DFT results

DFT (LDA) gives SnSi5 [Imm2] a computed band gap of 0.2 eV. DFT-HSE06 gives Ga4AlNSb4 [No. 160] a computed band gap of 0.0 eV.